First-principles data

the reaction Ta(CH3)4Cl* + H* → Ta(CH3)3Cl* + CH4* on Al-terminated Al3Ta(110) by harmonic transition-state theory on RPBE//rev-vdW-DF2 (remark: a lower path, on which other bonds change too, may exist) → common logarithm of the rate constant of the back reaction in s⁻¹ per site, at 300 °C and unit coverages -9.9
La,Ce-codoped polar orthorhombic (Pca2_1) Hf0.5Zr0.5O2 with La on 6.25% and Ce on 3.12% of the cation sites and compensating vacancies on 1.56% of the O sites, stress-free, one quasi-random Zr15Hf14La2CeO63 cell by PBEsol → average clamped static dielectric constant 26.3, static dielectric constant along the long a axis at fixed strain 22.8, κ along b (static, fixed strain) 28.0, polar-axis (c) static dielectric constant, strain-clamped 28.1
2,2,6,6-tetramethyl-3,5-heptanedione (enol) adsorbed on amorphous SiO2 with 4.1 F per nm², coverage 0.69 per nm², intact by HSE06-D3//r²SCAN+rVV10 (remark: not checked against measurements; one small patch, and a learned potential made the glass; the surface is metastable, as it has a lower form) → binding energy to the surface (negative if bound) -0.87 eV
free pair of neutral phosphorus and strontium atoms, lowest electronic state found, relative to the separate atoms by scalar-relativistic PBE0 (remark: not checked against measurements) → two-body interaction energy at 0.2 Å separation 10578.7 eV, two-body interaction energy at 0.25 Å separation 6501.1 eV, two-body interaction energy at 0.3 Å separation 4233.6 eV, two-body interaction energy at 0.35 Å separation 2912.0 eV, two-body interaction energy at 0.4 Å separation 2098.9 eV, two-body interaction energy at 0.45 Å separation 1551.8 eV
reaction Ta(SiCl3)Cl4(g) → TaCl4(g) + SiCl3(g) by ωB97M-V//ωB97X-D3(BJ) (remark: not checked against measurements) → dissociation energy at 0 K 1.92 eV
gas-phase dissociative electron attachment e⁻ + GaH2(NHtBu) → GaH2⁻ + NHtBu by B2GP-PLYP-D3(BJ)//ωB97X-D3(BJ) (remark: not checked against measurements) → thermochemical threshold Eth(0 K) 2.72 eV
O-deficient Ca-doped monoclinic HfO2 (P21/c), 3.12% of cations replaced by Ca, 1.56% of O sites vacant to balance the dopant and 1.56% more vacant and uncompensated, stress-free, one quasi-random Hf31CaO62 cell by LDA (remark: not checked against measurements) → energy referenced to the polar Pca21 structure -37.3 meV per formula unit
the reaction Rh(MeCp)(chd)* → Rh(cyclo[C(CH2)CHCHCHCH])(chd)* + H* on Rh(211), chd: 1,3-cyclohexadiene by harmonic transition-state theory on optB88-vdW//rev-vdW-DF2 (remark: the same calculation in rev-vdW-DF2 missed its lab check on barriers) → log₁₀ of the forward rate constant kf (s⁻¹) at 200 °C 8.1, log₁₀ of the forward rate constant kf (s⁻¹) at 300 °C 8.9, log₁₀ of the forward rate constant kf (s⁻¹) at 400 °C 9.5, log10 γ at 300 °C, γ = reaction probability per gas-surface collision 0.0
amorphous InGaZnO_x (In/Ga/Zn molar ratio 1/4/1), O atom (bonded to 2 Ga and 1 Zn; 2.61 Å from the defect) at an O vacancy (charge 0; the missing O was bonded to 1 In and 2 Ga; nearest metals Ga at 1.3 Å, Ga at 1.7 Å, In at 2.5 Å, Ga at 3.1 Å and Ga at 3.4 Å) by r²SCAN (remark: not checked against measurements; a learned potential made the glass; with the core hole its sign may differ) → initial-state O 1s core-level shift (CLS) from the mean O binding energy in the defect-free film -0.19 eV, initial-state ΔBE(O 1s) vs. the same atom without the defect -0.21 eV
amorphous MoO3 slab with a surface OH density of 4.1 per nm², modeling the native oxide on molybdenum, reaction O-H* + SiMe3(NMe2) → O-SiMe3* + HNMe2 (SiMe3(NMe2) = (dimethylamino)trimethylsilane), 1.46 nm² cell by optB88-vdW//r²SCAN+rVV10 (remark: r2SCAN+rVV10 missed its lab check on barriers; from a constrained structure, not a true saddle; one patch of a glass that a learned potential made) → transition-state energy relative to the separated reactants -0.69 eV
the second transition state in the aqueous cleavage of the Si-O bond of Si(OH)3-OZr(OH)3 (a cluster model of a silicate of Zr) by H3PO4, 3 further explicit waters, etchant at 1 mol/L, associative path; at this point: Si-O breaks by B3LYP-D4/C-PCM → Si–O distance to the leaving group 2.326 Å, unsigned wavenumber of the imaginary mode 141 cm-1
Ni(cyclo[CCHCHCHCH])(NO) adsorbed on Si-terminated NiSi2(111) by r²SCAN+rVV10//rev-vdW-DF2 (remark: the same calculation in rev-vdW-DF2 missed its lab check) → E_form (ref. Ni(s), CH4(g), NH3(g), H2O(g), H2(g)) 8.59 eV
Ta2O5 (amorphous), reaction Ta-O + HF → Ta-F + H-O of one molecule with one Ta-O bond, at one 1.84 Å bond picked as typical, with the attacked Ta bonded to 6 O, and the leaving O to 2 Ta at an angle of 145° to the bond by r²SCAN on r²SCAN+rVV10 geometries (remark: the same calculation in r2SCAN+rVV10 missed its lab check on reaction energies; a learned potential made the glass; other bonds change too; the search is unsure in glasses with a metal; the attacked bond doesn't fully break) → ΔEr with respect to the isolated gas molecule and the empty glass host (exothermic if < 0) 0.15 eV
cyclo[CH2CH2CHCHCH] adsorbed on Mo/Si-terminated tetragonal MoSi2(110) by RPBE//rev-vdW-DF2 (remark: the same calculation in rev-vdW-DF2 missed its lab check) → formation energy w.r.t. CH4(g) + H2(g) 5.92 eV
amorphous ternary oxide containing indium and zinc in a mole ratio of 1 to 3, O atom (bonded to 1 In and 3 Zn; 3.30 Å from the defect) at an O vacancy (charge +2; the missing O was bonded to 3 In and 1 Zn; nearest metals Zn at 1.7 Å, In at 2.6 Å, In at 2.7 Å, In at 2.8 Å and Zn at 3.2 Å) by LAK on r²SCAN geometries (remark: such values missed their lab check; a learned potential made the glass; includes a lasting rearrangement of the glass) → ¹⁷O NMR quadrupolar coupling parameter C_Q -2.10 MHz
HfO2 in Pca21, Si on Hf's site next to interstitial H, in its lowest form at each charge by DD-r²SCAN (remark: not checked against measurements) → relaxation volume for q = +1, EF at the VBM -1.8 Å^3, V_rel (q = +1, EF = CBM) 0.1 Å^3, gradient of formation energy against tensile biaxial strain, (001) plane, charge +1, p-type limit (EF at VBM) 20 meV/%, strain sensitivity of the charged-state formation energy at the VBM, q = +1, uniaxial tensile stress along [100], signed per unit tensile strain -115 meV/%
amorphous ternary oxide containing indium and gallium in a mole ratio of 3 to 1, O atom (bonded to 3 In and 1 Ga; to 4 In without the defect; 3.00 Å from the defect) at an O vacancy holding one H (charge -1; as H on metal; the missing O was bonded to 3 In and 1 Ga; nearest metals In at 2.0 Å, Ga at 2.1 Å, In at 2.5 Å, In at 3.3 Å and In at 3.6 Å) by r²SCAN (remark: such values missed their lab check; a learned potential made the glass; it may ionize in a larger cell; metals trap two of the electrons, and in HSE06 such forms are almost never as stable as charge +1; includes a lasting rearrangement of the glass) → ¹⁷O NMR quadrupolar coupling parameter C_Q 2.45 MHz, asymmetry parameter of the nuclear quadrupole interaction 0.73
interstitial O2 in a-InGaZnO4, at a site beside a void where it rests at charge 0 as a triplet O2 molecule, with O bonded to no metal, and O bonded to no metal by r²SCAN (remark: a learned potential made the glass; not checked against measurements, and a related check on crystals missed; one site in one model; includes a lasting rearrangement of the glass) → effective Hubbard correlation energy U of the defect 0.65 eV
w-AlN:B with B at 16.7% of cation sites, (0001) film at +3% biaxial strain, one quasi-random Al40B8N48 cell by r²SCAN+rVV10 (remark: the same calculation in HSE06 missed its lab check) → calculated VBM–CBM gap (counting any defect levels) 3.84 eV
rutile TiO2 with 1 Ti replaced by Ge in a supercell of 8 formula units, (110) film at -2% biaxial strain, space group C2/m, the ideal rutile cell's axes a ≤ b by PBEsol on r²SCAN+rVV10 geometries (remark: not checked against measurements; for one orientation of the dopants) → mean Z*aa(O) -2.84 e, average Z*bb(O) -2.84 e, avg. O Born effective charge (BEC, cc component) -3.46 e
Ru(0001) with a quarter monolayer of atomic oxygen adsorbed at hcp hollows in a (2×2) arrangement, surface O atom (bonded to 3 Ru, and to Zr of the adsorbate; 0.2 Å above the adsorbate-free surface's top heavy atom) beside intact adsorbed ZrCl4, coverage 0.99 per nm² by PBEsol ΔSCF on r²SCAN+rVV10 geometries (remark: its lab check passed, but had no case like this) → O 1s XPS peak position on a Fermi-referenced binding-energy scale calibrated with one measured line 531.06 eV
hydroxylated m-ZrO2(-111) slab with 4.5 bridge-bonded OH per nm² of surface, surface O atom (bonded to 3 Zr, and to Hf of the adsorbate; 0.9 Å below the adsorbate-free surface's top heavy atom) beside the adsorbed product of the step O-Hf(C5H5)(NMe2)2* + H2O → O-Hf(C5H5)(NMe2)(OH)* + HNMe2 (earlier: HfCp(NMe2)3 binds at O-H and loses NMe2 as HNMe2), coverage 0.75 per nm² by HSE06 ΔSCF on r²SCAN+rVV10 geometries (remark: its lab check passed, but had no case like this; the product may have lower forms) → O 1s BE (vs. E_vac of the adsorbate-free surface, one-point calibration to experiment) 534.71 eV, O 1s BE shift from the substrate signal 0.07 eV
otherwise adsorbate-free Si(001)-(2×1), reaction Ge2H5* → GeH2* + GeH3* (decomposition of an adsorbed fragment; the group's GeH3 moves to a surface Si atom that is two bonds from its site, and its Ge atom bonds to a surface Si atom that is three or more bonds from its site) at the two atoms of one dimer (Si-Ge2H5 and Si-H), 2.36 nm² cell by r²SCAN+rVV10 (remark: this method missed its lab check on barriers; other bonds change too; the path was followed in a higher electronic state; the surface rearranged as it relaxed) → Ea (relative to the path's starting point) 1.48 eV, reverse activation energy from an intermediate 0.46 eV
interstitial hydrogen near the interfaces of SiO2 with the two polar faces of GaN, 5.0 Å into the GaN from interface 1, the Ga face, (0001), of GaN against SiO2, bonded to 1 N at charge +1, bonded to 3 Ga at charge -1 by HISS (remark: one site in one model; a metastable level in HSE06; the same calculation in HSE06 missed its lab check) → thermodynamic charge transition level ε(0/-1) referenced to the GaN valence band maximum 2.33 eV
MnP-type IrSi in Pnma, r2SCAN structure, axes b < a < c by r²SCAN + Boltzmann transport with a constant mean free path (remark: not checked against measurements; the lattice has imaginary phonons at 295 K in one or more functionals) → relative resistivity change in a transverse magnetic field (orbital effect, averaged over three axes, B times mean free path of 100 T nm) 0.97 %, relative resistivity change in a transverse magnetic field (orbital effect, averaged over three axes, B times mean free path of 1000 T nm) 29 %, longitudinal orbital magnetoresistance Δρ/ρ at Bℓ = 100 T nm, averaged over three axes 0.29 %, longitudinal orbital magnetoresistance Δρ/ρ at Bℓ = 1000 T nm, averaged over three axes 9.0 %
SrZrO3 perovskite, (111) film at 0% biaxial strain, space group Pnma by r²SCAN+rVV10 (remark: not checked against measurements) → ECoN(Zr) 6, maximum deviation of zirconium from its ideal crystallographic position 0.00 Å, maximum deviation of oxygen from its ideal crystallographic position 0.45 Å
the gas-phase reaction Pt(PMe3)3 → Pt(PMe3)2 + PMe3 by a collision-limit estimate on r²SCAN-D4//PBE0-D3(BJ) (remark: not checked against measurements) → upper limit of log10 k∞ (k∞ in s⁻¹) at 200 °C 6.5, upper limit of log10 k∞ (k∞ in s⁻¹) at 300 °C 8.6, upper limit of log10 k∞ (k∞ in s⁻¹) at 400 °C 10.0
gas-phase electron-impact dissociative ionization e + GaH(OH) → Ga(OH)⁺ + H + 2e by CCSD(T)//ωB97X-D3(BJ) (remark: not checked against measurements) → thermochemical threshold Eth(0 K) 10.68 eV
a-AlF3, reaction Al(acac)2* + F* + Hacac(g) → Al(acac)3* + HF(g) at a top Al atom (originally bonded to 5 F), 1.39 nm² cell by ωB97M-V//r²SCAN+rVV10 (remark: not checked against measurements; a state may be metastable; crowded by its periodic images; one site of one small amorphous model) → ΔE_rxn for the ligand-uptake step 0.68 eV
the gas-phase ion-pair formation e⁻ + RuF3Cl → RuF2Cl⁺ + F⁻ + e⁻ by CCSD(T)//ωB97X-D3(BJ) (remark: not checked against measurements; some of this molecule's thresholds have a large triples correction; a ground state's spin is unsure) → thermochemical threshold Eth(0 K) 10.09 eV
a-TiO2 (4.1 OH/nm²), reaction MoCl5 → MoCl4* + Cl* at a full inhibitor layer of aniline (bound by aniline + OH* → C6H6N* + H2O; 2.7 per nm²), 1.46 nm² cell by optB88-vdW//r²SCAN+rVV10 (remark: not checked against measurements; its electronic state is in doubt; one patch of a glass that a learned potential made) → activation energy Ea referenced to the adsorbed state 0.39 eV, reaction energy before product desorption, relative to the separated reactants -1.94 eV
clean W(110), tetrakis(dimethylamido)zirconium adsorbed on a full inhibitor layer of bis(dimethylamino)dimethylsilane (bound by SiMe2(NMe2)2 → SiC4H12N* + C2H6N*; 1.3 per nm²), less one molecule per cell,, 1.48 nm² cell by transition-state theory on rev-vdW-DF2//r²SCAN+rVV10 (remark: not checked against measurements; its electronic state is in doubt; with estimated vibrations) → Arrhenius activation energy for molecular desorption (250 °C) 2.14 eV, log10 k_des (k_des in s⁻¹) for desorption of the intact molecule at 150 °C -1.4, log10 k_des (k_des in s⁻¹) for desorption of the intact molecule at 250 °C 3.5, log10 k_des (k_des in s⁻¹) for desorption of the intact molecule at 350 °C 6.8